{"formula": "Hf15Ca16TeO48", "sg": "P1", "xc": "derived from HSE06, and from the study of self-trapping (r2SCAN, with the carrier's self-interaction removed), with any spin-orbit correction", "calculated band gap, with any spin-orbit shift, less the depth of the self-trapped hole's level [eV]": 2.79}
{"formula": "LiSc12N6H11F30", "sg": "P1", "xc": "derived from HSE06, and from the study of self-trapping (r2SCAN, with the carrier's self-interaction removed), with any spin-orbit correction", "calculated band gap, with any spin-orbit shift, less the depth of the self-trapped hole's level [eV]": 2.01}
{"formula": "CuLiKPO4", "sg": "P32", "xc": "derived from HSE06, and from the study of self-trapping (r2SCAN, with the carrier's self-interaction removed), with any spin-orbit correction", "calculated band gap, with any spin-orbit shift, less the depth of the self-trapped hole's level [eV]": 1.78}
{"formula": "monoclinic Mo2ZrO8", "sg": "C2/c", "xc": "derived from HSE06, and from the study of self-trapping (r2SCAN, with the carrier's self-interaction removed), with any spin-orbit correction", "calculated band gap, with any spin-orbit shift, less the depth of the self-trapped hole's level [eV]": 2.77}